Simulation summary

## hexagonal Pd-Ag compound PdAg in P-6m2, neutral Ag on the Pd site (AgPd), 36-atom host supercell, Pd-rich regime
PET-OMAD-S (machine-learned potential) results
energy of formation: 0.08 eV

## tetragonal Nb-W-Mo compound NbW2Mo4 in I4mm
r²SCAN results
mean atomic volume: 16.0 A^3/atom

## tetragonal MgHg2ZnTe4 (magnesium mercury zinc telluride) in P-4m2
GGA-PBEsol results
mean atomic volume: 32.4 A^3/atom

## tetragonal Ta-W-Mo compound Ta2WMo in P4mm, (110) surface plane, 6.8 Å slab
r²SCAN results
⟨dNN⟩: 2.722 Å
slab thickness d between the centres of the outermost atoms: 4.563 Å
shortest interatomic distance: 2.665 Å

## tetragonal Ca2Pt4Al3Si (calcium platinum aluminum silicide) in P-4m2, Sn substituting for Al (SnAl) (5-fold site), 1 out of 12
GGA-PBEsol results
substitution energy E_sub: 0.78 eV

## monoclinic MgCd4HgS6 (magnesium cadmium mercury sulfide) in Cm, neutral vacancy on the S sublattice (VS) (site 4 of 6), 36-atom supercell, referenced to the pure elements
PET-MAD-S 1.6+D3(BJ) (machine-learned potential) results
energy of formation: 2.29 eV

## HfTiN in P3m1, S substituting for N, 1 in 9
r²SCAN-L results
density of states within about 0.4 eV of the Fermi energy: 0.659 states/eV per atom

## rhombohedral cadmium titanate
HSE06 results
ρ: 5.837 g/cm3
⟨dNN⟩: 1.949 Å
unit-cell parameter a: 5.241 Å
c: 14.94 Å
mean nearest-neighbour (NN) distance of titanium for a coordination number of 6: 1.976 Å
measured: density = 5.8 g/cm³ (ilmenite), a = 5.248, c = 14.906 Å (ilmenite, low-temperature form)

## NiS6F2 in C2/m
B3LYP results
calculated largest spacing between adjacent energy levels near the Fermi level: 2.914 eV
calculated energy gap between occupied and unoccupied states: 2.914 eV

## trigonal thallium nitrite in P3121
r²SCAN results
G_VRH: 10.23 GPa
VRH-averaged elastic modulus E: 27.27 GPa
C11: 41.35 GPa
C12: 20.08 GPa
C13: 19.17 GPa
C33: 44.58 GPa

## orthorhombic Ir-Pd compound Ir3Pd5 in Cmmm
r²SCAN results
density of states within about 0.4 eV of the Fermi energy: 1.276 states/eV per atom

## tetragonal Zr-Ir-Pd compound ZrIr2Pd in P4/mmm, neutral Ir on the Zr site (IrZr), 32-atom supercell, referenced to the pure elements
GGA-PBEsol results
energy of formation: 4.38 eV

## HfCo6Ga5 in Cmmm, (010) surface, 18.3 Å film
GGA-PBEsol results
magnetic moment: 0.00 Bohr magnetons per atom

## tetragonal strontium hafnate in I4/mcm, H substituting for O (HO) (6-fold site), 1 out of 18
r²SCAN+rVV10 results
substitution energy E_sub: 6.84 eV

## LaTaO4 in Cmc21, Hf substituting for La, 1 in 4
r²SCAN results
calculated largest spacing between adjacent energy levels near the Fermi level: 3.962 eV
calculated energy gap between occupied and unoccupied states: 0.000 eV

## orthorhombic Ba-Sr-Pd compound Ba3Sr2Pd in Immm, (100) surface plane, 8.7 Å slab
HSE06 results
E_vac − EF: 2.42 eV

## rhombohedral Ti-Ru compound Ti4Ru in R-3m, (10-10) surface plane, 5.1 Å slab
HSE06 results
remark: doubtful: it includes the strain energy of another functional's geometry
surface energy γ: 2.55 J m-2

## orthorhombic Sn3TeO4Br2 in Amm2
HSE06 results
mean atomic volume: 20.0 A^3/atom

## Be12Mo in I4/mmm, neutral Be vacancy (14-fold site), 52-atom cell, Mo-rich
HSE06 results
remark: doubtful: it includes the strain energy of another functional's geometry
energy of formation: 1.34 eV

## orthorhombic Sr2ZnO3 (strontium zinc oxide) in Immm, neutral vacancy on the Zn sublattice (VZn), 30 atoms/cell
N12 results
total magnetic moment per cell: 2 Bohr magnetons
largest single-site spin moment (m_max): 0.242 Bohr magnetons

## hexagonal FrMnCl3 (francium manganese chloride) in P63/mmc, Bi substituting for Mn (BiMn), 1 out of 6
GGA-PBEsol results
calculated largest spacing between adjacent energy levels near the Fermi level: 0.754 eV
calculated energy gap between occupied and unoccupied states: 0.348 eV

## Ba2SiO2S2 in P21/m, (010) surface, 12.1 Å film
HSE06 results
calculated bandgap: 4.41 eV

## tetragonal zirconium silicate in I41/amd, Bi substituting for Si (BiSi), 1 out of 8
r²SCAN+D3(BJ)-ATM results
total magnetic moment per cell: 1 Bohr magnetons
largest single-site spin moment (m_max): 0.173 Bohr magnetons

## rhombohedral PtPd2Te3Se3 in R3, two-dimensional (2D) nanosheet, 2-layer
HSE06+D3(BJ) results
calculated bandgap: 0.00 eV

## orthorhombic BaBF5 in Pmn21, (100) surface plane, 12.4 Å slab
HSE06 results
ionization potential (IP): 9.79 eV

## tetragonal Sc8AsP3Sb4 in I4/mmm
MACE-MPA-0 (machine-learned potential) results
incompressibility: 74 GPa

## Ti2BN in Cmcm
GGA-PBEsol results
density of states within about 0.2 eV of the Fermi energy: 0.347 states/eV per atom

## monoclinic RbKScSbTe4 in P2/m
PET-OMAD-S+D3(BJ) (machine-learned potential) results
mean atomic volume: 32.1 A^3/atom

## Nb7Mo in I4/mmm, (100) surface, 11.5 Å film
GGA-PBEsol results
density of states within about 0.2 eV of the Fermi energy: 1.101 states/eV per atom

## rhombohedral Fe-Co-Ni compound FeCoNi3 in R3m, (11-20) surface plane, 6.1 Å slab
LDA results
remark: doubtful: it includes the strain energy of another functional's geometry
surface energy γ: 3.38 J m-2

## rhombohedral zinc oxide in R3m, (11-20) surface plane, 9.7 Å slab
HSE06 results
surface energy γ: 1.02 J m-2

## tetragonal ScAgSe2 (scandium silver selenide) in P-421m, Cl substituting for Se (ClSe), 1 out of 16
AM05 results
remark: doubtful: the run may have ended in a false, metastable or unconverged electronic or spin state
calculated largest spacing between adjacent energy levels near the Fermi level: 0.699 eV